## La4Ac2B2N7 (C2/m)
GGA-PBEsol results
volume: 15.9 Å³/atom